Computed values

We ran r2SCAN on H_i in a-InGaZnO₄ (charge +1, as a hydroxyl whose O is bonded to Ga at 1.86 Å, Zn at 2.04 Å, Zn at 2.48 Å, with the next O 1.76 Å from H) (remark: a learned potential made the glass; this method's wavenumbers just missed their lab check) and found that its harmonic vibrational frequency of the O-H stretch is 3307 1/cm, its d_O-H is 0.985 Å and its Bader charge of H is 0.62 e. When interstitial H in amorphous In-Ga-Zn oxide (In:Ga:Zn = 2:2:1) (charge -1, as a hydroxyl whose O is bonded to In at 2.12 Å, In at 2.25 Å, In at 2.43 Å, with the next O 2.14 Å from H) is calculated with r2SCAN (remark: a learned potential made the glass; this method's wavenumbers just missed their lab check), the harmonic vibrational frequency of the O-H stretch is 3645 1/cm, the d_O-H is 0.969 Å and the Bader charge of H is 0.59 e. When interstitial H in amorphous In-Ga-Zn oxide (In:Ga:Zn = 3:1:1) (charge +1, as a hydroxyl whose O is bonded to In at 2.13 Å, In at 2.29 Å, In at 2.54 Å, with the next O 2.03 Å from H) is calculated with r2SCAN (remark: a learned potential made the glass; this method's wavenumbers just missed their lab check), the harmonic vibrational frequency of the O-H stretch is 3440 1/cm, the d_O-H is 0.981 Å and the Bader charge of H is 0.62 e. When H interstitial in amorphous In-Ga-O (In:Ga = 2:1) (charge -1, as a hydroxyl whose O is bonded to In at 2.12 Å, Ga at 2.17 Å, In at 2.52 Å, with the next O 2.2 Å from H) is calculated with r2SCAN (remark: a learned potential made the glass; this method's wavenumbers just missed their lab check), the harmonic vibrational frequency of the O-H stretch is 3620 1/cm, the d_O-H is 0.972 Å and the Bader charge of H is 0.58 e. We ran r2SCAN on H interstitial in amorphous In-Ga-Zn-O (In:Ga:Zn = 3:2:1) (charge +1, as a hydroxyl whose O is bonded to Ga at 1.90 Å, In at 2.21 Å, with the next O 1.97 Å from H) (remark: a learned potential made the glass; this method's wavenumbers just missed their lab check) and found that its harmonic vibrational frequency of the O-H stretch is 3538 1/cm, its d_O-H is 0.976 Å and its Bader charge of H is 0.61 e. We ran r2SCAN on H interstitial in amorphous Ga-Zn-O (Ga:Zn = 2:1) (charge -1, as a hydroxyl whose O is bonded to Ga at 1.88 Å, Ga at 1.91 Å, with the next O 1.57 Å from H) (remark: a learned potential made the glass; this method's wavenumbers just missed their lab check) and found that its harmonic vibrational frequency of the O-H stretch is 3152 1/cm, its d_O-H is 0.988 Å and its Bader charge of H is 0.64 e. When interstitial H in amorphous Ga-Zn oxide (Ga:Zn = 5:1) (charge +1, as a hydroxyl whose O is bonded to Ga at 1.86 Å, Ga at 2.04 Å, with the next O 1.55 Å from H) is calculated with r2SCAN (remark: a learned potential made the glass; this method's wavenumbers just missed their lab check), the harmonic vibrational frequency of the O-H stretch is 2851 1/cm, the d_O-H is 1.007 Å and the Bader charge of H is 0.63 e. We ran r2SCAN on interstitial H in amorphous In-Ga-Zn oxide (In:Ga:Zn = 1:2:1) (charge -1, as a hydroxyl whose O is bonded to Ga at 1.88 Å, Zn at 2.07 Å, with the next O 2.73 Å from H) (remark: a learned potential made the glass; this method's wavenumbers just missed their lab check) and found that its harmonic vibrational frequency of the O-H stretch is 3710 1/cm, its d_O-H is 0.969 Å and its Bader charge of H is 0.59 e.